r²SCAN+rVV10 predicts that germanium (100)-(2×1) with a single chlorine on each dimer atom, after 0.8 Cl per nm² are replaced by fluorine (1.28 nm² slab cell) (remark: from a provisional projection) has an average F–Ge ICOHP of added F bonded to 1 Ge of -7.03 eV and a mean F-Ge bond order (ICOBI) for added F bonded to 1 Ge of 0.69.